Computed values

Q: What does r2SCAN meta-GGA give for monoclinic As4 Hf1 Ni1 Pd3 Zr2 (Pm, monoclinic)?
A: The hafnium 5d density of states at the Fermi energy per eV per hafnium atom is 0.14, the zirconium 4d density of states at the Fermi energy per eV per zirconium atom is 0.17, the nickel 3d density of states at the Fermi energy per eV per nickel atom is 0.15, the palladium 4d density of states at the Fermi energy per eV per palladium atom is 0.058, the arsenic 4s density of states at the Fermi energy per eV per arsenic atom is 0.003 and the arsenic 4p density of states at the Fermi energy per eV per arsenic atom is 0.060.

Q: What does r2SCAN meta-GGA give for Y2PtCu3 (Pmm2)?
A: The yttrium 4d density of states at the Fermi energy per eV per yttrium atom is 0.96, the platinum 5d density of states at the Fermi energy per eV per platinum atom is 0.19 and the copper 3d density of states at the Fermi energy per eV per copper atom is 0.090.

Q: What does r2SCAN meta-GGA give for orthorhombic Cu1 Rh1 Ti1 (Pnma, orthorhombic)?
A: The titanium 3d density of states at the Fermi energy per eV per titanium atom is 0.99, the rhodium 4d density of states at the Fermi energy per eV per rhodium atom is 0.25 and the copper 3d density of states at the Fermi energy per eV per copper atom is 0.15.

Task: estimate the r2SCAN meta-GGA result for ScHfSi4 (Amm2).
Answer: scandium 3d density of states at the Fermi energy per eV per scandium atom 0.40, hafnium 5d density of states at the Fermi energy per eV per hafnium atom 0.36 and silicon 3p density of states at the Fermi energy per eV per silicon atom 0.14

Task: estimate the r2SCAN meta-GGA result for tetragonal Mn3 Ru1 Ti4 (P4/mmm, tetragonal).
Answer: titanium 3d density of states at the Fermi energy per eV per titanium atom 0.49, manganese 3d density of states at the Fermi energy per eV per manganese atom 0.77 and ruthenium 4d density of states at the Fermi energy per eV per ruthenium atom 0.18

Task: estimate the r2SCAN meta-GGA result for orthorhombic Ir1 Zr1 (Cmcm, orthorhombic).
Answer: zirconium 4d density of states at the Fermi energy per eV per zirconium atom 0.26 and iridium 5d density of states at the Fermi energy per eV per iridium atom 0.20

Task: estimate the r2SCAN meta-GGA result for orthorhombic Ge2 K1 Pt5 (Immm, orthorhombic).
Answer: platinum 5d density of states at the Fermi energy per eV per platinum atom 0.32, germanium 4s density of states at the Fermi energy per eV per germanium atom 0.048 and germanium 4p density of states at the Fermi energy per eV per germanium atom 0.43

Q: What does r2SCAN meta-GGA give for Ni2Pd5Au5 (C2/m)?
A: The nickel 3d density of states at the Fermi energy per eV per nickel atom is 1.37, the palladium 4d density of states at the Fermi energy per eV per palladium atom is 0.52 and the gold 5d density of states at the Fermi energy per eV per gold atom is 0.16.